compound; space group; system; method; remark; result
monoclinic ZrO2; P21/c; Pd on Zr's site, net spin 0 μB at charge 0 and 1 μB at charge -1; HISS; "from an extrapolated curve; such barriers missed their lab check, and real ones can be far lower"; classical electron capture barrier at charge 0 from the configuration coordinate diagram 0.94 eV
rutile titania; P4_2/mnm; Ir-on-Ti substitution (IrTi), net spin 1 μB at charge 0 and 0 μB at charge -1; DD-r²SCAN; "depends on the cell's size; the host also self-traps holes; such barriers missed their lab check, and real ones can be far lower"; "classical hole capture barrier at charge -1 from the configuration coordinate diagram 0.72 eV; activation barrier for capture of a hole at charge -1, Marcus model 0.67 eV"
magnesia (MgO); Fm-3m; N-on-O substitution (NO), net spin 1 μB at charge +2 and 2 μB at charge +1; HISS; "one charge is never the lowest (negative U); a lower electronic state was found; one vibration describes it poorly; such barriers missed their lab check, and real ones can be far lower"; classical hole capture barrier at charge +1 from the configuration coordinate diagram 0.86 eV
cubic aluminium arsenide; -; Al antisite on the As site (AlAs), net spin 2 μB at charge +2 and 3 μB at charge +1; HISS; "one charge is never the lowest (negative U); such barriers missed their lab check, and real ones can be far lower"; classical hole capture barrier at charge +1 from the configuration coordinate diagram 0.07 eV
β-trisilicon tetranitride; -; C–Ge complex (CSi–GeSi), net spin 1 μB at charge +1 and 0 μB at charge 0, in a metastable form at charge 0; HISS; "one vibration describes it poorly; from an extrapolated curve; such barriers missed their lab check, and real ones can be far lower"; "classical hole capture barrier at charge 0 from the configuration coordinate diagram 0.14 eV; activation barrier for capture of a hole at charge 0, Marcus model 0.04 eV"
2H-aluminium nitride; -; Sb-on-N substitution (SbN), net spin 3 μB at charge +3 and 2 μB at charge +2; DD-r²SCAN; "the spin is unsure; such barriers missed their lab check, and real ones can be far lower"; "classical hole capture barrier at charge +2 from the configuration coordinate diagram 0.18 eV; activation barrier for capture of a hole at charge +2, Marcus model 0.13 eV"
hexagonal lanthanum(III) oxide; -; Sn-on-La substitution (SnLa), net spin 0 μB at charge +1 and 1 μB at charge 0, in a metastable form at charge +1; r2SCAN; "one charge is never the lowest (negative U); the host also self-traps holes; such barriers missed their lab check, and real ones can be far lower"; "classical hole capture barrier at charge 0 from the configuration coordinate diagram 0.27 eV; activation barrier for capture of a hole at charge 0, Marcus model 0.15 eV"
diamond cubic elemental silicon; Fd-3m; B–S complex (BSi–SSi), net spin 0 μB at charge +1 and 1 μB at charge 0; HISS; "from an extrapolated curve; such barriers missed their lab check, and real ones can be far lower"; classical electron capture barrier at charge +1 from the configuration coordinate diagram 0.30 eV
monoclinic gallia; -; Hf–vacancy complex (HfGa–VO), on the Ga site with 6 O neighbours at a mean 2.00 Å and the O site with 4 Ga neighbours at a mean 2.01 Å, net spin 1 μB at charge +2 and 0 μB at charge +1, in a metastable form at charge +2 and +1; DD-r²SCAN; "one charge is never the lowest (negative U); the pair isn't bound at some charges; the host also self-traps holes; such barriers missed their lab check, and real ones can be far lower"; "classical hole capture barrier at charge +1 from the configuration coordinate diagram 0.76 eV; activation barrier for capture of a hole at charge +1, Marcus model 0.61 eV"
zinc-blende SiGe; F-43m; C on Si's site next to a vacancy of Ge, an ordered alloy, net spin 1 μB at charge -1 and 0 μB at charge -2; DD-r²SCAN; "the same atoms are lower as another defect; such barriers missed their lab check, and real ones can be far lower"; "classical electron capture barrier at charge -1 from the configuration coordinate diagram 0.02 eV; E_b (Marcus), electron capture, q = -1 0.01 eV; activation barrier for capture of a hole at charge -2, Marcus model 0.88 eV"
monoclinic hafnium dioxide; -; Ba–H complex (Ba_Hf–H_i), net spin 1 μB at charge -2 and 0 μB at charge -3; HSE06; "one charge is never the lowest (negative U); the host also self-traps holes; from an extrapolated curve; such barriers missed their lab check, and real ones can be far lower"; classical hole capture barrier at charge -3 from the configuration coordinate diagram 0.43 eV
wurtzite zinc(II) oxide; -; As-on-O substitution (AsO), net spin 1 μB at charge +2 and 2 μB at charge +1, in a metastable form at charge +2; r2SCAN; "one charge is never the lowest (negative U); one charge would lose its carrier to a band; such barriers missed their lab check, and real ones can be far lower"; classical hole capture barrier at charge +1 from the configuration coordinate diagram 0.29 eV
alpha-Al2O3; R-3c; F on O's site next to a vacancy of O, net spin 1 μB at charge 0 and 0 μB at charge -1; HISS; such barriers missed their lab check, and real ones can be far lower; "classical electron capture barrier at charge 0 from the configuration coordinate diagram 0.01 eV; E_b (Marcus), electron capture, q = 0 0.01 eV"
rhombohedral LaAlO₃; -; Al-site Bi, total magnetic moment 1 μB for q = +1 and 0 μB for q = 0; r2SCAN; "one charge is never the lowest (negative U); such barriers missed their lab check, and real ones can be far lower"; "classical electron capture barrier at charge +1 from the configuration coordinate diagram 0.60 eV; E_b (Marcus), electron capture, q = +1 0.27 eV; classical hole capture barrier at charge 0 from the configuration coordinate diagram 0.35 eV; activation barrier for capture of a hole at charge 0, Marcus model 0.24 eV"
diamond-cubic germanium; Fd-3m; Al–S complex (AlGe–SGe), net spin 1 μB at charge 0 and 0 μB at charge -1; HISS; "it has rearranged away from the named sites; one vibration describes it poorly; from an extrapolated curve; such barriers missed their lab check, and real ones can be far lower"; classical hole capture barrier at charge -1 from the configuration coordinate diagram 0.03 eV
hafnium zirconate (HfZrO4); Pc; C–H complex (C_O–H_i), on the O site with 2 Hf + 1 Zr neighbours at a mean 2.11 Å, net spin 1 μB at charge +2 and 0 μB at charge +1, in a metastable form at charge +1; DD-r²SCAN; "it has rearranged away from the named sites; one charge is never the lowest (negative U); the host also self-traps holes; such barriers missed their lab check, and real ones can be far lower"; "classical hole capture barrier at charge +1 from the configuration coordinate diagram 0.66 eV; activation barrier for capture of a hole at charge +1, Marcus model 0.60 eV"
wurtzite gallium(III) nitride; P6_3mc; Li–Zn complex (LiGa–ZnGa), net spin 1 μB at charge -2 and 0 μB at charge -3; HISS; "the pair isn't bound at some charges; such barriers missed their lab check, and real ones can be far lower"; "classical electron capture barrier at charge -2 from the configuration coordinate diagram 0.16 eV; E_b (Marcus), electron capture, q = -2 0.19 eV; activation barrier for capture of a hole at charge -3, Marcus model 0.83 eV"
tetragonal SrTiO3; I4/mcm; Re on Ti's site, net spin 0 μB at charge +3 and 1 μB at charge +2; HSE06; "the carrier changes its orbital on the way; depends on the cell's size; may include a distortion of the host itself; from an extrapolated curve; such barriers missed their lab check, and real ones can be far lower"; classical electron capture barrier at charge +3 from the configuration coordinate diagram 0.03 eV
zinc blende carborundum; -; Zn-on-Si substitution (ZnSi), net spin 2 μB at charge 0 and 1 μB at charge -1; DD-r²SCAN; "the carrier changes its orbital on the way; from an extrapolated curve; such barriers missed their lab check, and real ones can be far lower"; "classical electron capture barrier at charge 0 from the configuration coordinate diagram 1.29 eV; classical hole capture barrier at charge -1 from the configuration coordinate diagram 0.50 eV"
cubic indium(III) phosphide; F-43m; Ru-on-In substitution (RuIn), net spin 0 μB at charge +1 and 1 μB at charge 0; r2SCAN; "from an extrapolated curve; such barriers missed their lab check, and real ones can be far lower"; classical electron capture barrier at charge +1 from the configuration coordinate diagram 0.06 eV
indium gallium zinc oxide (InGaZnO4); P2/m; W–O complex (W_In–O_i), with its cations ordered, on the In site with 6 O neighbours at a mean 2.19 Å, net spin 1 μB at charge +2 and 0 μB at charge +1, in a metastable form at charge +1; HISS; "one charge is never the lowest (negative U); such barriers missed their lab check, and real ones can be far lower"; "classical electron capture barrier at charge +2 from the configuration coordinate diagram 0.13 eV; E_b (Marcus), electron capture, q = +2 0.09 eV; activation barrier for capture of a hole at charge +1, Marcus model 0.00 eV"
zinc blende gallium(III) arsenide; -; Zn–vacancy complex (ZnGa–VAs), net spin 0 μB at charge +2 and 1 μB at charge +1; DD-r²SCAN; "one charge is never the lowest (negative U); such barriers missed their lab check, and real ones can be far lower"; "classical hole capture barrier at charge +1 from the configuration coordinate diagram 0.00 eV; activation barrier for capture of a hole at charge +1, Marcus model 0.00 eV"
cubic calcium difluoride; -; O-on-F substitution (OF), net spin 1 μB at charge 0 and 0 μB at charge -1; DD-r²SCAN; such barriers missed their lab check, and real ones can be far lower; classical electron capture barrier at charge 0 from the configuration coordinate diagram 1.74 eV
cubic Y2O3; Ia-3; interstitial O, net spin 1 μB at charge -1 and 0 μB at charge -2; HISS; "one charge is never the lowest (negative U); such barriers missed their lab check, and real ones can be far lower"; "classical electron capture barrier at charge -1 from the configuration coordinate diagram 0.81 eV; E_b (Marcus), electron capture, q = -1 1.01 eV"